{"compound": "amorphous InGaO_x (In/Ga = 1/2)", "system": "In atom (neighbours O at 2.06, 2.07 and 2.10 Å; H at 1.72 Å; nearest metal Ga at 2.89 Å; 1.72 Å from the defect) at interstitial H (charge -1; as H on metal; nearest metals In at 1.7 Å, In at 2.3 Å, Ga at 3.0 Å, In at 3.1 Å and Ga at 3.1 Å)", "method": "r2SCAN ΔSCF", "remark": "not checked against measurements; a learned potential made the glass; usually not the lowest form at this charge; without the cell's charged background, about 0.2 eV higher per unit of positive charge", "XPS chemical shift ΔEb of the In 3d level relative to its mean in the defect-free film [eV]": 0.16}
{"compound": "an In dangling bond (backed by two As and one O) with added H near the interface of Al2O3 on In-terminated InAs(001)", "system": "0.5 Å into the InAs from interface 2, the lower cation-terminated (001) face of InAs against Al2O3", "method": "HISS", "remark": "one site in one model; a lower structure may be missing; not checked against measurements", "hydrogen binding energy (positive when bound, relative to the free atom) for a charge-conserving reaction at q = 0 [eV]": 2.63}
{"compound": "4H-SiC", "system": "Si(C)–Oᵢ complex, hexagonal C site, spin moment 0 μB in charge state +2 and 1 μB in charge state +1, metastable in charge state +1", "method": "HSE06 hybrid DFT", "remark": "one charge is never the lowest (negative U); other motions may carry the capture; such barriers missed their lab check, and real ones can be far lower", "electron capture barrier from Marcus theory (initial charge state +2) [eV]": 0.03}
{"compound": "CoSi", "space_group": "P2₁3", "system": "free-standing (100) nanofilm (thickness 3.07 nm), slab of 56 atomic layers ending in Co/Si on each side, both truncated 1.32 Å above the next Co/Si plane, 300 K, current flow along the in-plane <100> axis of higher conductance", "method": "RPBE on rescaled r2SCAN geometries", "remark": "not checked against measurements; functionals differ widely on its moments; very sensitive to the Fermi level", "ballistic conductance divided by width (Gb/W) [G₀/nm]": 5.97, "specific ballistic conductance Gb/A [×10¹⁵ S/m²]": 0.148, "Sharvin conductance per unit area relative to the bulk value": 1.97, "conductivity normalised by its bulk value at the same constant τ": 1.77, "majority-spin fraction of the ballistic conductance [%]": 67}
{"compound": "the gas-phase dissociative ionization e⁻ + Sc(NH2)(OEt)2 → Sc(NH2)(OEt) + OEt⁺ (rearranged) + 2 e⁻", "method": "PBE0-D3(BJ)//ωB97X-D3(BJ)", "remark": "not checked against measurements", "minimum energy thermochemically required for the reaction at 0 K [eV]": 11.18}
{"compound": "Ti on Ga's site near the interface of amorphous Al2O3 on β-Ga2O3(-201)", "system": "at a depth of 2.3 Å inside the β-Ga₂O₃, measured from interface 1", "method": "HSE06 hybrid DFT", "remark": "one site in one model", "(+1/0) trap energy level above the β-Ga₂O₃ valence band (ET − EV) [eV]": 3.54}
{"compound": "amorphous In-Ga oxide (In:Ga = 2:1)", "system": "O atom (bonded to 2 In and 2 Ga; 3.88 Å from the defect) at an O vacancy (charge 0; the missing O was bonded to 1 In and 2 Ga; nearest metals In at 1.8 Å, Ga at 1.8 Å, Ga at 2.7 Å, Ga at 3.0 Å and In at 3.6 Å)", "method": "HSE06 on r2SCAN geometries", "remark": "such values missed their lab check; a learned potential made the glass; the structure isn't a minimum in HSE06; it may ionize in a larger cell", "NQCC C_Q for ¹⁷O [MHz]": 1.65}
{"compound": "HCHO on CH₂CHCH₂-precovered Ir(111) (2.9 CH₂CHCH₂/nm²)", "system": "in-plane cell area 1.03 nm²", "method": "RPBE//rev-vdW-DF2", "remark": "the same calculation in rev-vdW-DF2 missed its lab check on clean surfaces; an adsorbed state may be short-lived", "ΔE_ads relative to the clean surface (positive = weaker adsorption) [eV]": 0.36}
{"compound": "12.5 cat.% Y-doped HfO₂ in the m-phase (P21/c) with 3.12% of its O sites vacant for charge balance and the dopants progressively filling adjoining cation layers perpendicular to the b direction of the ferroelectric cell", "system": "variable-cell relaxation to zero stress, Hf₂₈Y₄O₆₂ supercell", "method": "r2SCAN+rVV10", "mean strain-clamped static permittivity, electronic plus ionic": 17.2, "lowest principal static dielectric constant at constant strain": 14.9, "intermediate principal static dielectric constant (strain-clamped)": 18.0, "largest eigenvalue of the static dielectric tensor at fixed strain": 18.6}
{"compound": "reaction CNH* → NH* + C* on Al/Cu-terminated θ-CuAl₂(101)", "method": "harmonic transition-state theory on RPBE//rev-vdW-DF2", "remark": "the surface itself rearranges", "log10 kb (s⁻¹ per site, unit coverages) at 300 °C": -1.1}
{"compound": "(W, N) co-doped anatase TiO₂ (1 W_Ti + 2 N_O in 16 f.u.)", "system": "zero-stress geometry in Pm, lowest-energy atomic arrangement found, directions of the perfect anatase cell, taking a ≤ b", "method": "DFT (PBEsol)", "remark": "the same calculation in r2SCAN+rVV10 missed its lab check", "frequency of the a-polarised soft phonon [cm⁻¹]": 233, "soft-mode frequency (E ∥ b) [cm⁻¹]": 208, "soft-mode frequency along the c axis [cm⁻¹]": 299, "soft-mode fraction of the ionic dielectric constant along a": 0.66, "soft-mode fraction of the ionic dielectric constant along b": 0.17, "fraction of the c-axis ionic permittivity due to the soft mode": 0.14}
{"compound": "polar orthorhombic (Pca21) Hf₀.₇₅Zr₀.₂₅O₂ with Sr on 6.25% of the cation sites and compensating vacancies on 3.12% of the O sites", "system": "stress-free, single Hf₂₃Zr₇Sr₂O₆₂ special quasirandom structure, collective polarization reversal through the Pbcm intermediate with oxygen crossing the cation planes", "method": "r2SCAN meta-GGA", "remark": "the same calculation in r2SCAN+rVV10 missed its lab check; real films switch at far lower fields", "forward intrinsic coercive field (maximum-slope estimate from the switching path) [MV/cm]": 18.4, "homogeneous-switching coercive field from the path's steepest slope, backward [MV/cm]": 18.3}